First-principles data

Crystal	System	Method	Remark	Result
an O vacancy near the interface of amorphous HfO2 on amorphous In3GaZn2O8	1.2 Å into the amorphous In3GaZn2O8 from interface 1	HSE06	one site in one model; a metastable level; the glass itself may hold the carrier; this method missed its lab check	transition level above valence band of amorphous In3GaZn2O8 (+1/0) 1.64 eV
oxygen vacancy with incorporated sulfur near the interface between amorphous Al₂O₃ and the amorphous In₃GaZn₂O₈ beneath it	0.4 angstroms inside the In₃GaZn₂O₈ (amorphous) from interface 1	HISS	one site in one model; one charge is only metastable; the glass itself may hold the carrier; includes a wider rearrangement of the stack; the same calculation in HSE06 missed its lab check	transition level above valence band of amorphous In3GaZn2O8 (+2/+1) 3.59 eV